Within r²SCAN, HfPtCu intermetallic (I4mm, No. 107) is found to have an unscreened plasma energy of the conduction electrons of 4.50 eV, a smallest eigenvalue of the unscreened plasma frequency tensor of 4.06 eV, a lowest-energy plasmon of 11.96 eV, an interband threshold energy Eib of 0.67 eV, a solar absorptance of an opaque sample of 54 % and a T_lum (film thickness 10 nm) of 29 %.